Computed values

PBE+D3(BJ) predicts that the (100) surface of CuAlH4 (Cmmm) (11.8 Å film) has a work function of 4.20 eV. DFT-PBEsol predicts that Fe1 Ni6 Pt1 (Fm3̄m) has a net moment of 0.86 μB/atom. SevenNet-0 (machine-learned potential) gives Ba1 Hf1 O6 Sn1 Sr1 (P2/m) an energy of formation of -2.83 eV/atom. SevenNet-l3i5 (machine-learned potential) gives Ni substituting for Co in HfCo2 (Fd-3m) (1 in 16) a substitution energy of -0.11 eV.